When CaNiRhGa2 [I-4m2] is calculated with r2SCAN, the interband ε2 (0.5 eV) is 52, the interband ε2 (0.75 eV) is 33, the interband ε2 (1 eV) is 28, the interband ε2 (1.25 eV) is 28, the interband ε2 (1.5 eV) is 22 and the interband ε2 (2 eV) is 18. When MnHgF2 [R-3m] is calculated with r²SCAN+U+rVV10, the interband ε2 (3 eV) is 5.1 and the interband ε2 (5 eV) is 0.83.